First-principles data

Q: What does HSE06 with spin–orbit coupling give for mobile holes (h⁺) in cubic GaCoFeTi (F-43m)?
A: The peak relaxation-time-normalized power factor at 300 K is 8.0 ×10¹⁰ W/(m K² s), the peak relaxation-time-normalized power factor at 600 K is 22 ×10¹⁰ W/(m K² s) and the peak relaxation-time-normalized power factor at 900 K is 39 ×10¹⁰ W/(m K² s).

Q: What does r²SCAN with spin–orbit coupling give for mobile holes (h⁺) in monoclinic MgH4C4O6 (C2/c) (remark: The holes are so heavy that they may hop rather than move in bands, which the calculation assumes)?
A: The peak relaxation-time-normalized power factor at 600 K is 9.2 ×10¹⁰ W/(m K² s) and the peak relaxation-time-normalized power factor at 900 K is 8.0 ×10¹⁰ W/(m K² s).